Simulation summary

1. Hf3TiN4 (R-3m): LDA formation energy -2.40 eV/atom
2. Ga2SiO5 (Pnnm): r2SCAN+D3(BJ) (remark: doubtful: it includes the strain energy of another functional's geometry) formation energy -2.46 eV/atom
3. CdNiO2 (R-3m): PBEsol formation energy -0.79 eV/atom
4. In3GaP4 (I-43m): PW91 (remark: doubtful: it includes the strain energy of another functional's geometry) formation energy 0.20 eV/atom